At the PW6B95-D3(BJ)//ωB97X-D3(BJ) level, the abstraction reaction PtCl2(CO)2 + CH3 → PtCl(CO)2 + CH3Cl in the gas phase (remark: the same calculation in ωB97M-V missed its lab check on transition metals' reaction enthalpies; strong spin-orbit coupling is left out) shows a Δ_rH(298 K) of -35.7 kJ/mol. According to r2SCAN-D4//ωB97X-D3(BJ), the gas-phase oxidative addition Rh(EtCp)(CO) + HCl → RhH(EtCp)Cl(CO) (remark: the same calculation in ωB97M-V missed its lab check on transition metals' reaction enthalpies) has a Δ_rH(298 K) of -183.0 kJ/mol. According to r2SCAN-D4//PBE0-D3(BJ), the gas-phase reaction B(nPr)Cl2 → BHCl2 + propene (remark: not checked against measurements) has a ΔH_rxn at 298 K of 137.7 kJ/mol. At the r2SCAN+rVV10//PBE0-D3(BJ) level, the gas-phase reaction MoO2Cl → MoO2 + Cl shows a Δ_rH(298 K) of 453.3 kJ/mol. According to ωB97M(2)//PBE0-D3(BJ), the gas-phase reaction Al(MeCp)(CH3)2 → AlH(CH3)2 + cyclo[C(CH2)CHCHCHCH] (remark: the same calculation in ωB97M-V missed its lab check) has a Δ_rH(298 K) of 194.4 kJ/mol. According to CCSD(T)//PBE0-D3(BJ), the gas-phase reaction ZnEt2 + H2O → ZnEt(OH) + C2H6 (remark: not checked against measurements) has a ΔH_rxn at 298 K of -71.9 kJ/mol. According to r2SCAN-D4//ωB97X-D3(BJ), Rh(CH2CHCH2)3 + HCOOH → Rh(CH2CHCH2)2(HCOO) + CH3CHCH2 (gas-phase protonolysis) (remark: the same calculation in ωB97M-V missed its lab check on transition metals' reaction enthalpies) has a Δ_rH(298 K) of -46.5 kJ/mol. At the CCSD(T)//PBE0-D3(BJ) level, the gas-phase reaction MoOBr → MoBr + O (remark: not checked against measurements) shows a Δ_rH(298 K) of 606.7 kJ/mol. At the ωB97M-V//ωB97X-D3(BJ) level, the exchange reaction Rh(CH2CHCH2)3(g) + SiCl4(g) → Rh(CH2CHCH2)2Cl(g) + SiCl3CH2CHCH2(g) (remark: not checked against measurements) shows a Δ_rH(298 K) of 26.7 kJ/mol, a ΔG of reaction at 100 °C and 1 bar of 7.0 kJ/mol, a ΔG of reaction at 200 °C and 1 bar of 2.9 kJ/mol, a ΔG of reaction at 300 °C and 1 bar of -1.0 kJ/mol and a ΔG of reaction at 400 °C and 1 bar of -4.6 kJ/mol. At the ωB97M-V//PBE0-D3(BJ) level, the gas-phase reaction SiH3(OEt) → SiH3(OH) + C2H4 (remark: not checked against measurements) shows a ΔH_rxn at 298 K of 58.1 kJ/mol, a ΔG_r at 298 K and 1 bar of 13 kJ/mol, a ΔG_r at 500 K and 1 bar of -20 kJ/mol and a ΔG_r at 700 K and 1 bar of -52 kJ/mol. According to CCSD(T)//ωB97X-D3(BJ), vapor-phase NH3 addition to MoO2Br2 producing MoO(NH2)(OH)Br2 (remark: not checked against measurements) has a Δ_rH(298 K) of 33.5 kJ/mol. At the ωB97M(2)//PBE0-D3(BJ) level, the gas-phase reaction CH2CHCHCCH2 → CH2CCHCCH + H2 (remark: not checked against measurements) shows a Δ_rH(298 K) of 185.0 kJ/mol. According to CCSD(T)//PBE0-D3(BJ), the gas-phase reaction Al(C2H5)2(MeCp) → Al(C2H5)(MeCp) + C2H5 (remark: not checked against measurements) has a Δ_rH(298 K) of 298.6 kJ/mol. According to r2SCAN-D4//PBE0-D3(BJ), the gas-phase reaction Mg(NiPr2)2 → Mg(NHiPr)(NiPr2) + propene (remark: not checked against measurements) has a ΔH_rxn at 298 K of 80.5 kJ/mol. At the RPBE//PBE0-D3(BJ) level, the gas-phase reaction Rh(EtCp)(CO)2 → Rh(CO)2 + EtCp (remark: not checked against measurements) shows a Δ_rH(298 K) of 290.0 kJ/mol. According to PW6B95-D3(BJ)//ωB97X-D3(BJ), the gas-phase ligand exchange Al(N(CH3)2)3 + AlH3 → AlH(N(CH3)2)2 + AlH2(N(CH3)2) (remark: not checked against measurements) has a Δ_rH(298 K) of -23.1 kJ/mol.